Li2NiCoO4 [P2/m] by r2SCAN+U => V/N 8.2 Å³ per atom
TaI2Cl3 [Pmmn] by r2SCAN+D4 => V/N 38.1 Å³ per atom
Li3Mn2Sn2 [Cmmm] by DFT (r2SCAN) => formation energy 0.25 eV atom⁻¹
LiNiVF7 [C2] by PBE+U (remark: the magnetic order is undecided) => net spin moment 0.10 μB/atom
NH4Br [P-43m] by r2SCAN+rVV10 => net spin moment 0.00 μB/atom
LiTlSe2 [I-42d] by DFT (PBE) => V/N 28.2 Å³ per atom
MnFe3 [P4/mmm] by DFT (r2SCAN) => formation energy 0.07 eV atom⁻¹
monoclinic Cu2SiS3 by DFT (PBE) => bulk elastic modulus 79 GPa
Ba2Cu3O4Cl2 [I4/mmm] by hybrid DFT (HSE06) => net spin moment 0.09 μB/atom
RbNaMgO2 [C2/c] by the RPA on the volume (on PBEsol's orbitals) => volume in the random-phase approximation 15.93 Å³ per atom
CuInTe2 [I-42d] by r2SCAN+rVV10 => energy required to release Te as the elemental solid 0.45 eV per Te atom, weight loss as tellurium in the first decomposition step 29.4 %
AlVO3 [R-3] by DFT (r2SCAN) => crystal density 4.53 g/cm³, formation energy with respect to competing phases 29 meV atom⁻¹, cohesive energy per atom 6.31 eV atom⁻¹
LiFeRuO4 [Cm] by r2SCAN+U => crystal density 5.15 g/cm³, formation energy with respect to competing phases 59 meV atom⁻¹, DOS(EF) 0.15 per eV per atom
Rb4Au3Sb2 [P-3m1] by DFT (r2SCAN) => V/N 37.6 Å³ per atom
CsRb2Au7 [Amm2] by DFT (r2SCAN) => V/N 28.0 Å³ per atom
Na2LiPO4 [Pmn21] by DFT (r2SCAN) => theoretical band gap Eg 4.93 eV